With r2SCAN, we obtain for Y6Ru5Pd (Immm) a formation energy per atom of -0.42 eV atom⁻¹. With r²SCAN+rVV10, we obtain for Bi2OSe2 (P4/nmm) a B0 of 65 GPa. Calculations on Ba2Sr4Ca3 (C2/m) with r2SCAN yield an average Ba Bader charge of 0.42 e, an average Sr Bader charge of 0.56 e and an average Ca Bader charge of -1.02 e. With r2SCAN, we obtain for WNi14Al (P4/mmm) a cell volume per atom of 10.9 Å^3/atom. With r2SCAN, we obtain for Ba2Pt3O8 (C2/m) a Vzz at the Ba nucleus of -21.8 ×10²¹ V/m², a (Vxx − Vyy)/Vzz at the Ba site of 0.23, a magnitude of CQ(Ba) of 124 MHz and a highest nuclear quadrupole resonance frequency of barium of 62.6 MHz. Calculations on Ag2SbTe (Amm2) with r2SCAN yield a cell volume per atom of 24.0 Å^3/atom. With r²SCAN+rVV10, we obtain for Rb3CeU2Te6 (C2/m) a formation energy per atom of -1.39 eV atom⁻¹. Calculations on Mg2Cu6As5 (I4/mmm) with r2SCAN yield an orbital-resolved DOS at EF for Cu 3d (eV⁻¹ per Cu atom) of 0.13, an orbital-resolved DOS at EF for As 4s (eV⁻¹ per As atom) of 0.040 and an orbital-resolved DOS at EF for As 4p (eV⁻¹ per As atom) of 0.46. With r²SCAN+rVV10, we obtain for C9H17NO2 (P-1) an average C Bader charge of 0.24 e, an average H Bader charge of 0.10 e, an average O Bader charge of -1.24 e and an average N Bader charge of -1.37 e. Calculations on K2PtI2Br4 (I4/mmm) with r²SCAN+rVV10 yield a mn* parallel to the (001) plane of 0.47 m0 and an electron effective mass me* along the c direction of 0.32 m0. With r2SCAN, we obtain for MgZn2-type ThTc2 a reflectivity (450 nm) of 63 %, a reflectivity (550 nm) of 64 %, a reflectivity (633 nm) of 66 % and a reflectivity (650 nm) of 67 %. With r²SCAN+rVV10, we obtain for tungsten(VI) dioxydiiodide (WO2I2) (P4/mmm) an optical dielectric constant (real part, 633 nm) of -4.7 and an imaginary part of the dielectric constant at a wavelength of 633 nm of 23. With r2SCAN, we obtain for Ag2AuZn (I4/mmm) an avg. Im ε_inter for λ from 800 to 2500 nm of 34. Calculations on Cu3Au (P63/mmc) with r2SCAN yield an unscreened Drude plasma frequency ħω_p of 7.63 eV, a lowest unscreened intraband plasma energy over electric-field directions of 7.17 eV, a Q_LSP (−ε′/ε″) at 633 nm of 0.90, a solar absorptance of an opaque sample of 23 %, a daylight transmission at 10 nm thickness of 32 % and a spectral width of the hyperbolic regime of 0.00 eV. With r2SCAN, we obtain for MnRhGe (P-62m) a slope of ln(magnetic moment) vs. ln(volume) of 0.32 and a B of 159 GPa. With r2SCAN, we obtain for Zr3ON (R-3) (remark: metallic, and in good metals electrons carry most of the heat) a carrier thermal conductivity at 300 K according to the Wiedemann–Franz law of 8.9 W m-1 K-1, a K/μ of 1.74, a longitudinal elastic wave velocity (vl) of 7.00 km/s, a transverse sound velocity of 3.99 km/s, a mean acoustic wave velocity of 4.44 km/s, a Debye temperature of 543 K and a minimum lattice contribution to the thermal conductivity of 1.4 W m-1 K-1. Calculations on IrAt3 (C2/m) with r²SCAN+rVV10 yield a hole effective mass at 5° from the a* axis of 1.5 m0, a mh* (5° from c) of 2.2 m0 and a m*h,b of 2.3 m0. Calculations on Cd5(PO4)3Cl (P63/m) with r2SCAN yield a mean Bader atomic volume of cadmium of 14.2 Å^3, a mean Bader atomic volume of phosphorus of 2.8 Å^3, a mean Bader atomic volume of oxygen of 13.6 Å^3 and a mean Bader atomic volume of chlorine of 24.2 Å^3. With r²SCAN+U, we obtain for Co5V2O8(OH)4 (C2/m) an average Co Bader charge of 1.45 e, an average V Bader charge of 2.28 e, an average O Bader charge of -1.18 e and an average H Bader charge of 0.60 e. With r²SCAN+rVV10, we obtain for Rb3Sc2HfTe6 (C2/m) a plasma frequency ωp of 1.88 eV, a Fermi-surface rms average of vF of 3.12 ×10⁵ m/s, a product of resistivity and mean free path of 45.9 ×10⁻¹⁶ Ω m², a minimum plasma energy ħω_p of 0.91 eV, a highest plasma frequency ωp in any direction of 2.23 eV and a ρ0λ along the best axis of 33.6 ×10⁻¹⁶ Ω m². With r2SCAN, we obtain for NbCoAl2 (P4/mmm) a shear modulus μ of 103 GPa, a Young's modulus E of 256 GPa, a transverse contraction ratio of 0.24, a density ρ of 6.10 g/cm3, a B of 162 GPa and a universal elastic anisotropy index of 0.25. With r²SCAN+U, we obtain for Ba2MnUO6 (Fm-3m) a highest nuclear quadrupole resonance frequency of oxygen of 0.303 MHz. With r²SCAN+rVV10, we obtain for TaMoTe4 (Pmn2_1) an orbital-resolved DOS at EF for Ta 5d (eV⁻¹ per Ta atom) of 0.55, an orbital-resolved DOS at EF for Mo 4d (eV⁻¹ per Mo atom) of 0.65, an orbital-resolved DOS at EF for Te 5s (eV⁻¹ per Te atom) of 0.011 and an orbital-resolved DOS at EF for Te 5p (eV⁻¹ per Te atom) of 0.25. Calculations on Ba5Au (Cm) with r2SCAN yield a net spin magnetisation including spin-orbit coupling of 0.81 μB per formula unit.